Simulation summary

compound & symmetry & functional & computed min. direct gap [eV] \\
\hline
Al$_2$As$_2$InN & #44 & HSE06 & 0.849 \\